Al5As4Sb in Cm, neutral Sb vacancy, 50-atom cell; DFT-LDA (remark: doubtful: the moment doesn't fit the electron count, so bands are partly filled on this k-mesh); total magnetic moment per cell: 0.747 Bohr magnetons; maximum spin magnetic moment on a single atom: 0.041 Bohr magnetons
thallium cadmium zirconium fluoride TlCdZrF7 in Cmcm, neutral F vacancy defect (VF) (site 4 of 4), cell size N_atoms = 40; DD-RSH-CAM; total magnetic moment per cell: 1 Bohr magnetons
wurtzite ZnO in P63mc, Cr substituting for Zn, 1 in 24; r2SCAN+rVV10 (remark: doubtful: the moment doesn't fit the electron count, so bands are partly filled on this k-mesh); total magnetic moment per cell: 3.599 Bohr magnetons; maximum spin magnetic moment on a single atom: 2.907 Bohr magnetons
CuO (copper monoxide) in P4_2/mmc, Co dopant on a Cu site (CoCu), 1 out of 16; HISS; total magnetic moment per cell: 2 Bohr magnetons; maximum spin magnetic moment on a single atom: 2.553 Bohr magnetons
ZnOsCs2C6N6 in Fm-3m, Rh dopant on an Os site (RhOs), 1 out of 4; GGA-PBEsol; total magnetic moment per cell: 0.998 Bohr magnetons; maximum spin magnetic moment on a single atom: 0.494 Bohr magnetons
NiTeO4 in P-1, neutral Te-on-Ni antisite (TeNi), cell size N_atoms = 36; HSE06 hybrid DFT; total magnetic moment per cell: 2 Bohr magnetons; maximum spin magnetic moment on a single atom: 1.738 Bohr magnetons
AgP2VS6, Mg dopant on a P site (Mg(P)) in a sheet, 1 out of 4; r2SCAN meta-GGA (remark: not the ground state); total magnetic moment per cell: 2.998 Bohr magnetons; maximum spin magnetic moment on a single atom: 1.677 Bohr magnetons
ordered Mg0.5Hg0.25Zn0.25S in P3m1, neutral interstitial F (F(i)), cell size N_atoms = 32; r2SCAN+rVV10 (remark: doubtful: the moment doesn't fit the electron count, so bands are partly filled on this k-mesh); total magnetic moment per cell: 0.556 Bohr magnetons; maximum spin magnetic moment on a single atom: 0.091 Bohr magnetons
Ba2In2O5 (barium indium oxide) in C2/m, Mg dopant on an In site (MgIn), 1 out of 8; r2SCAN meta-GGA; total magnetic moment per cell: 1 Bohr magnetons; maximum spin magnetic moment on a single atom: 0.704 Bohr magnetons
ilmenite-type magnesium metagermanate, Co dopant on a Mg site (CoMg), doped with 25% cobalt; r2SCAN meta-GGA; total magnetic moment per cell: 3 Bohr magnetons; maximum spin magnetic moment on a single atom: 2.611 Bohr magnetons
cesium platinum hydride Cs3PtH5 in P4/mbm, Ag dopant on a Pt site (AgPt), 1 out of 4; GGA-PBEsol; total magnetic moment per cell: 0.999 Bohr magnetons; maximum spin magnetic moment on a single atom: 0.181 Bohr magnetons
chromium lithium silicide Cr9Li2Si16 in P1, far configuration; DFT-LDA (remark: doubtful: the moment doesn't fit the electron count, so bands are partly filled on this k-mesh); total magnetic moment per cell: 1.898 Bohr magnetons; maximum spin magnetic moment on a single atom: 0.262 Bohr magnetons